Crystal	Space group	Case	Functional	Remark	Result
Ti5Si3	P63/mcm	0.2 at.% excess Si	r2SCAN + transition-state theory with r2SCAN vibrations	this method missed its lab check on diffusion in compounds; a lower path may exist	Ea(Ti, ∥ c, 300 °C) for net transport, non-tracer 3.40 eV; log₁₀(Dc / cm² s⁻¹) for net Ti transport at 100 °C (non-tracer) -48.0; log₁₀(Dc / cm² s⁻¹) for net Ti transport at 300 °C (non-tracer) -32.0; log₁₀(Dc / cm² s⁻¹) for net Ti transport at 400 °C (non-tracer) -27.5; D0 of Ti for net transport (not tracer), ∥ c 0.008 cm²/s; activation volume for net-transport (non-tracer) diffusion of Ti along the c axis 0.81 atomic volumes
4H-SiC (P63mc) doped with 3.8×10²⁰ cm⁻³ Te (0.781% of the Si sublattice)	-	neutral dopant in a periodic supercell, hexagonal site with 4 C neighbors, undoped r2SCAN lattice parameters, 3m site symmetry, without SOC	LAK on r2SCAN geometries	not checked against measurements; another form is close in energy, and other methods may prefer it; one dopant per cell can't show mixed charge states	no. of free carriers per dopant (host conduction or valence band) 0.00
parallel bilayer of PtS2 on GaS in AbbA AbC stacking	-	stacking listed bottom to top, anions in uppercase, layers strained to a common in-plane lattice constant	rev-vdW-DF2	not checked against measurements	change in electrostatic potential from the bottom vacuum to the top vacuum -69.2 mV
Cu	Fm-3m	W on Cu's site	DFT-r2SCAN	not checked against measurements	heat of solution of W from bulk tungsten 2.23 eV
(2×1)-reconstructed Si(100) surface with each dimer atom capped by a single H	-	etch step (*Si)2(*SiH)SiF + HF(g) → (*Si)2SiF2 + *SiH2 (HF breaking the Si-Si dimer bond; doped with As; As in place of a subsurface Si, two bonds from the site), 1.18 nm² surface cell	rev-vdW-DF2//r2SCAN+rVV10	not checked against measurements; a state is metallic, and so sensitive to the k-mesh	adsorption energy of the pre-reaction complex (negative if exothermic) -0.36 eV
the aqueous half-reaction [RuOF5]⁻ + 2 H⁺ + 2 e⁻ ⇌ [RuF5(H2O)]⁻	-	-	ωB97M-V/SMD//B3LYP-D4 with 12 explicit outer waters	the method's mean absolute error on like measurements is 0.19 V; a closed shell was kept, though an open one is lower	standard half-cell reduction potential versus SHE 2.17 V
gas-phase reaction Mo(PhEt)(CO)3 → Mo(PhEt)(CO)2 + CO	-	PhEt: ethylbenzene	a collision-limit estimate on r2SCAN-D4//PBE0-D3(BJ)	not checked against measurements	log10 k∞ (s⁻¹), upper bound, 200 °C -8.7; log10 k∞ (s⁻¹), upper bound, 300 °C -4.0; log10 k∞ (s⁻¹), upper bound, 400 °C -0.8
an O vacancy with added S near the interface of amorphous Al2O3 on amorphous InGaZnO4	-	6.4 Å into the amorphous InGaZnO4 from interface 1	DFT-HSE06	one site in one model	net spin magnetic moment in charge state 0 0.00 Bohr magnetons; minimum bond length at the S atom (S–Zn bond), charge state 0 2.346 Å; IAO charge on the sulfur atom (q = 0) -0.48 e
alpha-BeO	-	vacancy on the O sublattice, minimum-energy configuration at every charge state	DD-r2SCAN	not checked against measurements	algebraically smallest eigenvalue of Pij, the elastic dipole tensor, in the 0 charge state (positive if the crystal expands) -2.9 eV; median of the three elastic dipole tensor eigenvalues for the defect with charge 0 (positive when the crystal tends to expand) -2.4 eV; highest principal component of the elastic dipole tensor, P_max (charge state 0, positive for expansion of the host) -2.4 eV
CH3N(CH3)CH2CH(CH2)O* → CH3N(CH3)CH2CHCH2* + O* on the Al-terminated θ-CuAl2(001) surface	-	-	r2SCAN+rVV10//rev-vdW-DF2	the same calculation in rev-vdW-DF2 missed its lab check; the surface itself rearranges	activation energy from the adsorbed reactant 0.42 eV
IrAl	Pm-3m	Ir interstitial	RPBE + defect scattering theory	not checked against measurements; a host atom left its site as it relaxed; spin-orbit coupling would change it	residual resistivity increase per at.% of defects, dilute limit 68.8 μΩ cm per at.%
vacuum-separated HfO2 (011) slab containing 8 cation planes and constructed from the non-centrosymmetric orthorhombic structure (space group Pca2_1)	-	without surface passivation, polar axis along [001], surfaces designated by the film's polarization as cut	HSE06 on r2SCAN+rVV10 geometries	not checked against measurements	energy of the parent bulk crystal relative to the bulk monoclinic (P21/c) phase 72.4 meV per cation
reaction Ni(CH2CHCH)* → Ni* + CH2CHCH* on Al/Ni-terminated NiAl(110)	-	-	rev-vdW-DF2	this method puts whole depositions too far uphill	reaction energy with each species adsorbed separately 0.49 eV
TiO2 (rutile)	-	(101) film at -1% biaxial strain, space group P21/c, the ideal rutile cell's axes, single domain at 0 K and fixed strain	DFT (LDA)	the same calculation in r2SCAN+rVV10 missed its lab check; undoped rutile TiO2 comes out much too soft	out-of-plane differential permittivity averaged over fields from −1 to +1 MV/cm 220; P_ind normal to the film (E = 1 MV/cm) 19.42 μC/cm²; out-of-plane energy storage density at 1 MV/cm 8.95 J/cm³
alpha-quartz SiO2	P3_221	Mg-for-Si substitution complexed with a C-for-O substitution, defect charge +1, C1 point symmetry	DFT-r2SCAN	-	minimum C-O bond distance at the defect in the 72-site cell with one k-point 1.351 Å; total spin magnetic moment 1 Bohr magnetons
freestanding (110)-oriented tetragonal Hf0.5Zr0.5O2 (P42/nmc) thin film with a thickness of 8 cation layers	-	indexed on a 3.6 × 3.6 × 5.2 Å cell, Hf and Zr in alternate planes, in-plane lattice relaxed, with areas as cut, bare	HSE06 on r2SCAN+rVV10 geometries	not checked against measurements	surface energy per unit area (mean of both faces) 1.60 J/m²; total energy relative to the bulk m-phase (P21/c) 451.6 meV per cation; energy of the parent bulk crystal relative to the bulk monoclinic (P21/c) phase 124.8 meV per cation; absolute value of the vacuum-level discontinuity across the film 0.02 eV
the aqueous cleavage of the Si-N bond of Si(NH2)2-NH in the ring Si(NH2)2NH(SiH2NH) (a cluster model of silicon nitride) by water	-	3 further explicit waters, in pure water, associative path	ωB97M-V/SMD//B3LYP-D4	this method missed its lab check	free energy of the pre-reaction complex with respect to the isolated reactants at 25 °C 17.8 kJ/mol; G(TS1) − G(separated reactants) for Si–O bond formation with H transfer at 25 °C 73.5 kJ/mol; G(first intermediate, adduct) − G(separated reactants) at 25 °C -19.4 kJ/mol; ΔG of TS2 vs. separated reactants (H transfer, 25 °C) -6.2 kJ/mol; Gibbs free energy change from the separated reactants to the second intermediate, an adduct, at 25 °C -16.3 kJ/mol; product-complex free energy at 25 °C, referenced to the free reactants -104.0 kJ/mol
pristine W(110)	-	reaction [C4H10O3P]H* + HfCp(NMe2)3 → [C4H10O3P]Hf(C5H5)(NMe2)2* + HNMe2 (HfCp(NMe2)3 = (cyclopentadienyl)tris(dimethylamido)hafnium) at a full inhibitor layer of butylphosphonic acid (bound by BuPO3H2 → PC4H10O3* + ½ H2; 5.4 per nm²), less one molecule per cell,, in-plane cell area 1.48 nm², pressure of the gas 10 Pa	transition-state theory on optB88-vdW//r2SCAN+rVV10	not checked against measurements; a higher saddle may lie on the way; an unconfirmed saddle; the reference layer relaxed to a lower form; with estimated vibrations	Arrhenius Ea of the reaction from the adsorbed state at 250 °C 1.22 eV; log10 of the rate constant from the adsorbed state in s⁻¹ at 250 °C -3.5; log10 of the reactive sticking coefficient at 250 °C -16.1
amorphous Ga-Zn-O with Ga:Zn = 5:1	-	Ga atom (neighbours O at 1.77, 1.89 and 1.90 Å; nearest metal Ga at 2.51 Å; 2.41 Å from the defect) at an O vacancy holding one H (charge 0; as H on metal; the missing O was bonded to 3 Ga; nearest metals Ga at 1.7 Å, Ga at 1.8 Å, Ga at 2.4 Å, Ga at 3.4 Å and Ga at 3.7 Å)	LAK on r2SCAN geometries	not checked against measurements; a learned potential made the glass; the isotropic part lacks core polarization; this form is never the stable one in HSE06	⁶⁹Ga isotropic hyperfine coupling constant 545 MHz; principal value of A(⁶⁹Ga) with the smallest magnitude 475 MHz; principal value of A(⁶⁹Ga) with the second-largest magnitude 482 MHz; ⁶⁹Ga hyperfine tensor eigenvalue of greatest magnitude 676 MHz
electron-induced loss of a singly charged bromine cation from gas-phase RuOBr2 leaving neutral RuOBr and 2 free electrons	-	-	B2GP-PLYP-D3(BJ)//ωB97X-D3(BJ)	not checked against measurements; a ground state's spin is unsure	thermochemical threshold Eth(0 K) 14.98 eV
amorphous indium gallium zinc oxide with an atomic ratio of In:Ga:Zn = 1:4:1	-	Ga atom (bonded to 4 O; 3.55 Å from the defect) at an O vacancy holding one H (charge +1; as H on metal; the missing O was bonded to 1 In and 2 Ga; nearest metals Zn at 2.0 Å, In at 2.3 Å, Ga at 2.7 Å, Ga at 3.1 Å and Ga at 3.4 Å)	LAK on r2SCAN geometries	such values missed their lab check; a learned potential made the glass; includes a lasting rearrangement of the glass	quadrupole interaction constant C_Q of the ⁷¹Ga nucleus 15.8 MHz
NbCl5 on a β-Si3N4(0001) substrate with NH2 and NH areal densities of 6.0 and 6.0 nm⁻², respectively	-	non-dissociative adsorption, θ = 0.67 nm⁻²	r2SCAN+rVV10	-	length of the shortest adsorbate-to-surface Nb-N bond 2.34 Å; length of the shortest N-H···Cl H-bond, measured from the surface H atom to the acceptor 2.38 Å; largest change in d(Nb–Cl) from the free to the adsorbed molecule 0.076 Å
AlMe2Cl adsorbed on fluorinated β-Ga2O3(010), with 2.9 terminal F and 8.7 bridging F per nm²	-	coverage 0.73 per nm², intact	r2SCAN+rVV10	the surface is metastable, as it has a lower form; at best metastable, as a reacted form is lower in r2SCAN+rVV10	Bader charge on the adsorbate (net, positive for electron loss) 0.43 e; adsorption-induced vacuum level shift -0.91 eV
atomic P adlayer on Si-terminated Mo5Si3(110)	-	surface cell area 1.01 nm²	rev-vdW-DF2	not checked against measurements; lies above a mixture of thinner and denser layers in rev-vdW-DF2	E_f per adsorbate at 9.9 nm⁻² (average, referenced to PH3(g) and H2(g)) -0.69 eV